| formula | case | theory | remark | absolute IR intensity A per cell (E-field perpendicular to the surface) [km/mol] |
|---|---|---|---|---|
| (001) face of silicon (2×1 structure, rest of the surface covered with H) | band of the symmetric B-H stretch of BH2 bonded to two Si (one mode per cell) at the reacting site after the step B2H6(g) → BH3* + BH3(g) (at the two atoms of one dimer (bare Si and bare Si)), 2.4 nm² supercell | GGA-PBEsol | not checked against measurements; the product may have lower forms | 14 |
| α-cristobalite SiO2(101) slab bearing 4.9 single silanols (≡Si-OH) per square nanometer of surface | band of the Si-O stretch of O bonded to Mo and Si (one mode per cell) at the reacting site after the step O-H* + Mo(NtBu)2(NMe2)2 → O-Mo(NtBu)2(NMe2)* + HNMe2, 1.6 nm² supercell | GGA-PBEsol | not checked against measurements; the product may have lower forms | 310 |